{"compound": "4H-silicon carbide", "space_group": "P63mc, No. 186", "system": "B_{Si} defect, Si(h) site, total magnetization 1 μ_B (q = 0) and 0 μ_B (q = -1)", "method": "HISS + one-dimensional multiphonon theory with HSE06 coupling", "remark": "the carrier changes its orbital on the way; such values missed their lab check badly, and real capture can be far faster", "direct non-radiative multiphonon capture cross-section for electrons at 300 K, defect initially in charge state 0 [cm²]": 2.3e-23}
{"compound": "In-Zn-O in the amorphous phase (In:Zn at. ratio 1:1)", "system": "O atom (neighbours Zn at 1.93 Å (which has 4 O), In at 2.04 Å (5 O), In at 2.13 Å (6 O)), defect-free quenched configuration #1, spectral broadening 1 eV, measured ZnO peak used as the energy calibration standard", "method": "LAK with a full core hole on r²SCAN geometries", "remark": "such values missed their lab check; a learned potential made the glass", "leading-edge position of the O K-edge XAS at σ_abs = 0.25 Mb [eV]": 531.23, "O K-edge XAS centroid (528–548 eV) [eV]": 538.35, "energy of the 1st of 4 peaks in the oxygen K-edge X-ray absorption spectrum [eV]": 532.9, "O K-edge photoabsorption peak location (no. 2 of 4) [eV]": 534.8, "energy of the 3rd of 4 absorption maxima at the oxygen K edge [eV]": 537.1, "location of the 4th of 4 maxima in the O K-edge absorption cross-section [eV]": 538.8}
{"compound": "Hf0.5Zr0.5O2:Y (Pca2₁, 6.25% cation-site substitution, 1.56% of O sites vacant for charge balance)", "system": "Hf15Zr15Y2O63 SQS (one configuration), (001) film, in-plane strain -1% biaxial, single domain, long axis labelled 1, polarization axis labelled 3 with its sense taken from the fluorite parent", "method": "r²SCAN+rVV10", "remark": "not checked against measurements", "elastic stiffness C11 [GPa]": 409, "elastic stiffness C22 [GPa]": 391, "elastic stiffness C33 [GPa]": 397, "elastic stiffness C23 [GPa]": 137, "elastic stiffness C13 [GPa]": 130, "elastic stiffness C12 [GPa]": 175}
{"compound": "monoclinic gallium oxide", "system": "H_{i}–F_{O}, charge 0, at a 3-fold site of O, C1 symmetry, local vibrational mode: the highest of 3, mainly a stretch of Ga-H", "method": "HSE06 at r²SCAN's lattice", "remark": "rough, as the stretch pulls hard on its neighbours", "harmonic vibrational wavenumber [1/cm]": 1820}
{"compound": "otherwise clean Si0.75Ge0.25(001) 2×1 surface", "system": "reaction H* + H* → H2(g) (recombinative desorption) at neighbouring atoms of two dimers in one row (Si-H and Si-H), surface supercell of 2.41 nm²", "method": "RPBE//r²SCAN+rVV10", "remark": "not checked against measurements; one random arrangement of the alloy", "ΔE to the non-interacting products (reaction energy) [eV]": 1.39, "reaction energy to the adsorbed products, before desorption [eV]": 1.42, "desorption energy E_des (gaseous product) [eV]": -0.03}
{"compound": "polar Pca2₁ HfO2 with cation-site fractions of 6.25% Gd and 6.25% Nb", "system": "at zero stress, single quasirandom Hf28Gd2Nb2O64 supercell without domain walls, tensor axes: 1 long axis, 3 along P (P = 0 in fluorite)", "method": "r²SCAN+rVV10", "remark": "not checked against measurements", "e33 [C/m2]": -1.51, "e31 [C/m2]": -1.76, "e32 [C/m2]": -1.55, "e15 [C/m2]": -0.25, "e24 [C/m2]": 0.70}
{"compound": "AlN(10-10) surface with each top-layer Al capped by one NH2 and each top-layer N by one H", "system": "band of the antisymmetric C-H stretch of CH3 bonded to N (the lower in wavenumber of 2 such; one mode per cell) at the reacting site after the step N-H* + Hf(NEtMe)4 → N-Hf(NEtMe)3* + HNEtMe, simulation cell of 0.9 nm²", "method": "r²SCAN+rVV10", "remark": "noisy force constants; the product may have lower forms", "ω_harm [1/cm]": 2949, "ν_anh (Morse estimate) [1/cm]": 2819, "harmonic frequency ω of the deuterated analog (D for H) [1/cm]": 2180}
{"compound": "amorphous mixed oxide of indium, gallium and zinc in the atomic proportions 2:2:1", "system": "Ga atom (with a share of the trapped electrons; neighbours O at 1.89, 1.90 and 1.90 Å; nearest metal In at 2.59 Å; 2.83 Å from the defect) at interstitial H (charge -1; as a hydroxyl; nearest metals Zn at 2.3 Å, Zn at 2.4 Å, Ga at 2.7 Å, Zn at 2.7 Å and Ga at 2.7 Å)", "method": "DFT (r2SCAN)", "remark": "not checked against measurements; a learned potential made the glass; the structure isn't a minimum in HSE06; metals trap two of the electrons, and in HSE06 such forms are almost never as stable as charge +1; without the cell's charged background, about 0.2 eV higher per unit of positive charge; with the core hole its sign may differ", "initial-state Ga 1s core-level binding energy shift relative to the Ga average in the defect-free film [eV]": 0.11, "initial-state gallium 1s core-electron binding energy minus that of the same atom without the defect [eV]": 0.00}
{"compound": "gaseous Rh(NMe2)2", "system": "name: bis(dimethylamido)rhodium", "method": "B2GP-PLYP-D3(BJ)//ωB97X-D3(BJ)", "remark": "not checked against measurements; a ground state's spin is unsure; spin-contaminated", "vertical detachment energy of the anion [eV]": 1.04}
{"compound": "S-doped InAs (F-43m, 5.6×10²⁰ cm⁻³, 3.12% of As sites substituted)", "system": "without spin-orbit coupling, r2SCAN+rVV10 cell size and shape kept as before doping, periodically spaced neutral dopants", "method": "DFT (r2SCAN)", "remark": "not checked against measurements", "band velocity at the Fermi surface normalized to the undoped band's (corrected for the dopant array's band folding)": 0.98, "spectral weight retained by the unfolded band at E_F [%]": 91, "S band character at E_F [%]": 1.7, "projection of the pristine host band onto the atom the dopant replaces, at the Fermi surface [%]": 1.1}
{"compound": "amorphous Al2O3 with 7.2 OH/nm²", "system": "reaction [C5H9O2]* + MoCl5 → Cl* + [C5H9O2]MoCl4 at a full inhibitor layer of pivalic acid (bound by tBuCOOH + OH* → C5H9O2* + H2O; 3.6 per nm²), less one molecule per cell,, supercell area of 1.11 nm²", "method": "HSE06-D3(BJ)//r²SCAN+rVV10", "remark": "not checked against measurements; from a constrained structure, not a true saddle; one patch of a glass that a learned potential made; the slab has a lower form", "saddle-point energy relative to the isolated reactants [eV]": 0.43, "activation energy from the adsorbed state [eV]": 1.38}
{"compound": "amorphous SiO2 with 4.1 Si-CH3 per nm²", "system": "intact adsorbed PhSH, coverage 0.69 per nm²", "method": "r²SCAN on r²SCAN+rVV10 geometries", "remark": "one small patch, and a learned potential made the glass", "ΔVL on adsorption with respect to the adsorbate-free substrate [eV]": 0.14}
{"compound": "LiTaO3 (lithium tantalate)", "space_group": "R3c, No. 161", "system": "structure type LiNbO3, tensile axis ∥ [10-11], other σ_ij = 0", "method": "HSE06 on r²SCAN geometries", "remark": "the same calculation in r2SCAN missed its lab check; the functionals may not fail in the same way; in r2SCAN an instability sets in before the peak", "ideal strength in tension, estimated at the strain where the r2SCAN stress peaks [GPa]": 14.8}
{"compound": "Y,Gd-codoped m-HfO2 (P21/c), 3.12% Y and 3.12% Gd per cation site, compensating V_O on 1.56% of O sites", "system": "relaxed lattice parameters and positions (zero stress), one Hf30YGdO63 SQS, no configurational averaging", "method": "r²SCAN+rVV10", "mass per unit volume [g cm⁻³]": 9.901, "effective frequency of the polar lattice vibrations [1/cm]": 341}
{"compound": "reaction Ru(C6H6)(tmm)(g) + 4 (CH3)2NNH2(g) → Ru(s) + C6H6(g) + 4 CH3NCH2(g) + 4 HCN(g) + 7 H2(g)", "system": "tmm: trimethylenemethane", "method": "rev-vdW-DF2", "remark": "this method missed its lab check, putting depositions too far uphill", "ZPE-uncorrected reaction energy (electronic energies only) [eV]": 5.81, "ΔG_rxn (200 °C, each gas at 1 bar) [eV]": -3.78, "ΔG_rxn (300 °C, each gas at 1 bar) [eV]": -5.37, "ΔG_rxn (400 °C, each gas at 1 bar) [eV]": -6.97}
{"compound": "otherwise Cl-covered Si(001)-(2×1) with SB steps (rebonded)", "system": "reaction Cl* + H* → HCl(g) (recombinative desorption) at two neighbouring rebonded atoms at a step's foot (Si-Cl and Si-H), surface supercell of 4.73 nm²", "method": "HSE06-D3(BJ)//r²SCAN+rVV10 with a ωB97M-V cluster correction", "remark": "r2SCAN+rVV10 missed its lab check on barriers; the saddle may be that of another motion", "forward activation energy [eV]": 2.97, "activation energy of the reverse reaction starting from the adsorbed products [eV]": 0.05}
{"compound": "zinc-blende ZnSe", "space_group": "F-43m", "system": "Cl on Se's site, with the pure elements as reservoirs", "method": "r²SCAN with HSE06 band edges", "remark": "not checked against measurements", "ΔH_f (E_F = E_VBM + E_g/2) [eV]": -0.12, "favoured charge state with the Fermi energy at the middle of the band gap [e]": 1}
{"compound": "amorphous La2O3 on amorphous SiO2", "system": "mean line of the regular O atoms inside the amorphous La2O3 in a stack", "method": "r²SCAN ΔSCF on HSE06 geometries", "remark": "one small model of the interface", "E_B(O 1s) with respect to the VBM of a-La2O3, calibrated with a single experimental peak [eV]": 527.31}
{"compound": "amorphous InGaZnO4 of low density (5.53 g/cm³)", "system": "O atom (bonded to 2 In and 2 Ga; 2.98 Å from the defect) at interstitial H (charge +1; as a hydroxyl; nearest metals Ga at 2.4 Å, Ga at 2.5 Å, In at 2.7 Å, Ga at 2.8 Å and In at 3.5 Å)", "method": "DFT (r2SCAN)", "remark": "such values missed their lab check; a learned potential made the glass", "¹⁷O C_Q [MHz]": -3.02, "electric field gradient asymmetry parameter": 0.39}
{"compound": "amorphous HfO2 with 6.7 OH/nm²", "system": "C6H6 adsorbed, supercell area 1.19 nm², p_gas = 10 Pa", "method": "transition-state theory on HSE06-D3(BJ)//r²SCAN+rVV10", "remark": "not checked against measurements; one patch of a glass that a learned potential made", "log10 of the equilibrium site occupancy (fraction of sites) by the intact molecule at 250 °C, neglecting reactions": -3.2}
{"compound": "Rh (rhodium)", "space_group": "Fm-3m, No. 225", "system": "P–vacancy complex, vacancy creation plus P insertion from a P2 gas reservoir, P–Rh coordination number 12", "method": "r²SCAN+rVV10 on rescaled r²SCAN geometries", "remark": "not checked against measurements", "E_sol (no ZPE) [eV]": -1.47}
{"compound": "reaction SiHFI⁺(g) → SiFI(g) + H⁺(g)", "method": "ωB97M-V//ωB97X-D3(BJ)", "remark": "not checked against measurements", "D(0 K) [eV]": 7.60}
{"compound": "surface-bound SiH3SiH2 on silicon-terminated NbSi2(10-12)", "method": "RPBE//rev-vdW-DF2", "remark": "the same calculation in rev-vdW-DF2 missed its lab check; some starts fell apart, so it may be short-lived", "formation energy (reference species: SiH4(g), H2(g)) [eV]": -0.49}
{"compound": "Ta(NH)I4 adsorbed on the nitrogen-terminated (10-11) face of epsilon-phase TaN", "method": "rev-vdW-DF2", "N-H bond length of the adsorbed species [angstrom]": 1.03}
{"compound": "Ta2N (ditantalum nitride)", "space_group": "P-31m, No. 162", "system": "Cl_{i} defect, most stable configuration, Cl chemical potential from HCl (reactant) and H2 (product)", "method": "PBEsol on rescaled r²SCAN geometries", "remark": "not checked against measurements; the lowest interstitial has a host atom off its site, which may take a high barrier to reach", "E_sol (no ZPE) [eV]": 5.85, "energy of dissolution (r2SCAN ZPVE included) [eV]": 5.87}
{"compound": "TiN", "space_group": "Fm-3m", "system": "in shear on (110) along [1-10], other stresses relaxed", "method": "DFT (r2SCAN)", "τ_true at shear strain γ = 1.4% [GPa]": 3.48, "τ_true at shear strain γ = 3.5% [GPa]": 8.44, "τ_true at shear strain γ = 7% [GPa]": 16.1, "τ_true at shear strain γ = 10.5% [GPa]": 23.0}
{"compound": "wurtzite-type AlN with lanthanum on 25% of the cation sites, filling adjoining basal planes sequentially", "system": "variable-cell relaxation to zero stress, Al36La12N48 supercell", "method": "DFT-LDA", "remark": "the cell is held, and may deform if free", "static k value perpendicular to the c-axis at fixed strain": 15.02, "static dielectric tensor component ε_33 at fixed strain": 14.68}
{"compound": "an isolated pair of neutral Rh and Re atoms", "system": "lowest electronic state found, classical scattering by the repulsive part of the potential, Re striking Rh at rest, by laboratory energy", "method": "scalar-relativistic r²SCAN", "remark": "not checked against measurements", "nuclear stopping cross-section S_n(E) at E = 281 eV [eV Å²]": 617, "nuclear stopping cross-section S_n(E) at E = 843 eV [eV Å²]": 1270, "nuclear stopping cross-section S_n(E) at E = 2809 eV [eV Å²]": 2540, "nuclear stopping cross-section S_n(E) at E = 8428 eV [eV Å²]": 4320}
{"compound": "the gas-phase dissociation V(SH)4⁺ → V(SH)3 + SH⁺", "method": "ωB97M-V//ωB97X-D3(BJ)", "remark": "not checked against measurements; unsure, as CCSD(T) disagrees", "D(0 K) [eV]": 4.34}
{"compound": "amorphous In-Zn oxide (In:Zn = 1:5)", "system": "O atom (bonded to 1 In and 3 Zn; 3.91 Å from the defect) at an O vacancy (charge +2; the missing O was bonded to 4 Zn; nearest metals Zn at 2.0 Å, Zn at 2.4 Å, Zn at 2.4 Å, Zn at 2.5 Å and Zn at 3.2 Å)", "method": "LAK on r²SCAN geometries", "remark": "such values missed their lab check; a learned potential made the glass; includes a lasting rearrangement of the glass", "¹⁷O C_Q [MHz]": 2.33}
{"compound": "anatase TiO2 (001), hydroxylated with 4.7 terminal OH per nm², at a HF coverage of 1.6 per nm²", "system": "cell area 1.28 nm²", "method": "r²SCAN+rVV10", "remark": "a rebuilt layer, which a real surface needn't reach", "valence-band maximum (VBM) of the upper half-slab on the absolute vacuum scale [eV]": -7.62, "LUMO level of the upper half of the slab relative to vacuum [eV]": -4.81}
{"compound": "tetragonal magnesium fluoride", "system": "As_{i} defect", "method": "DD-RSH-CAM", "shortest As–Mg separation, defect charge -2 [angstrom]": 2.47, "shortest As–Mg separation, defect charge -3 [angstrom]": 2.42}